DFT (PBEsol) run on InScO3 (P63/mmc), on the lattice of InGaO3 finished: shear modulus (Hill average) = 62.76 GPa, Young's modulus (Hill average) = 173.7 GPa, elastic constant C11 = 360.0 GPa, elastic constant C12 = 269.3 GPa, elastic constant C13 = 164.1 GPa
DFT (PBEsol) run on K₂AsF₅ (#107) finished: shear modulus (Hill average) = 7.83 GPa, Young's modulus (Hill average) = 20.83 GPa, elastic constant C11 = 36.36 GPa, elastic constant C12 = 11.68 GPa, elastic constant C13 = 13.61 GPa
DFT (PBEsol) run on AgHg₂AlS₄ (#121) finished: shear modulus (Hill average) = 17.97 GPa, Young's modulus (Hill average) = 49.44 GPa, elastic constant C11 = 82.78 GPa, elastic constant C12 = 59.76 GPa, elastic constant C13 = 59.05 GPa
PET-OMAD-S (machine-learned potential) run on ordered GaP₀.₂Sb₀.₈ (#160) finished: shear modulus (Hill average) = 27.43 GPa, Young's modulus (Hill average) = 70.03 GPa, elastic constant C11 = 93.00 GPa, elastic constant C12 = 33.78 GPa, elastic constant C13 = 27.90 GPa, elastic constant C33 = 104.6 GPa
PET-OMat-S (machine-learned potential) run on NaIn3As2Te2 (P-4m2) finished: shear modulus (Hill average) = 6.81 GPa, Young's modulus (Hill average) = 19.01 GPa, elastic constant C11 = 57.70 GPa, elastic constant C12 = 11.26 GPa, elastic constant C13 = 22.64 GPa, elastic constant C33 = 46.66 GPa
SevenNet-l3i5 (machine-learned potential) run on Ti2SiC (P4/mmm) finished: shear modulus (Hill average) = 72.56 GPa, Young's modulus (Hill average) = 188.2 GPa, elastic constant C11 = 243.0 GPa, elastic constant C12 = 164.2 GPa, elastic constant C13 = 32.24 GPa, elastic constant C33 = 449.9 GPa
SevenNet-0 (machine-learned potential) run on ordered K₁.₅Na₀.₅Se (#115) finished: shear modulus (Hill average) = 5.67 GPa, Young's modulus (Hill average) = 15.44 GPa, elastic constant C11 = 26.47 GPa, elastic constant C12 = 16.88 GPa, elastic constant C13 = 12.22 GPa, elastic constant C33 = 30.54 GPa
PET-OMAD-S (machine-learned potential) run on ZnCdHgAsI3 (Pm) finished: shear modulus (Hill average) = 7.09 GPa, Young's modulus (Hill average) = 18.62 GPa, highest zone-centre vibration of the computed cell = 249.2 cm⁻¹, energy of mixing from Cd2HgAsI3 and Zn2HgAsI3 in the Pm structure = -1.572 meV/atom, Poisson's ratio (Hill average) = 0.312, longitudinal speed of sound in a polycrystal = 2.144 km/s
PET-OMat-S (machine-learned potential) run on ordered Hg₀.₅Zn₀.₅S (#26) finished: shear modulus (Hill average) = 21.98 GPa, Young's modulus (Hill average) = 58.53 GPa, Poisson's ratio (Hill average) = 0.332, longitudinal speed of sound in a polycrystal = 3.855 km/s, transverse speed of sound in a polycrystal = 1.935 km/s, elastic Debye temperature = 226.1 K
PET-OMAD-S (machine-learned potential) run on MgZn₂S₃ (#156) finished: shear modulus (Hill average) = 25.90 GPa, Young's modulus (Hill average) = 68.92 GPa, elastic constant C11 = 110.8 GPa, elastic constant C12 = 49.28 GPa, elastic constant C13 = 42.26 GPa, elastic constant C33 = 121.5 GPa
MACE-MPA-0 (machine-learned potential) run on SrSnHgO₂I₂ (#8) finished: shear modulus (Hill average) = 11.86 GPa, Young's modulus (Hill average) = 31.14 GPa, Poisson's ratio (Hill average) = 0.313, longitudinal speed of sound in a polycrystal = 2.677 km/s, transverse speed of sound in a polycrystal = 1.397 km/s, elastic Debye temperature = 155.0 K
MACE-MPA-0 (machine-learned potential) run on InGaSe3 (Cc) finished: shear modulus (Hill average) = 14.40 GPa, Young's modulus (Hill average) = 36.26 GPa, Poisson's ratio (Hill average) = 0.259, longitudinal speed of sound in a polycrystal = 3.018 km/s, transverse speed of sound in a polycrystal = 1.721 km/s, elastic Debye temperature = 185.8 K